First-principles data

| formula | space group | case | theory | result |
|---|---|---|---|---|
| zinc-blende GaP | F-43m | Zr on Ga's site, charge +1, atom: P with 3 Ga at 2.38 Å and 1 Zr at 2.51 Å, 2.5 Å from the defect | DFT-r2SCAN | ground-state q_Bader(P) -1.02 e; shift in the QTAIM atomic charge of P from its value in the defect-free crystal -0.22 e |
| zinc-blende indium monophosphide | F-43m, #216 | Be on the In site, charge -1 | DFT-r2SCAN | 4-atom average of the P net atomic charge (Bader) at 2.2 Å from the defect center -1.03 e; 11-atom average of the In net atomic charge (Bader) at 4.1 Å from the defect center 0.81 e; 4-atom average of the P net atomic charge (Bader) at 4.9 Å from the defect center -0.83 e |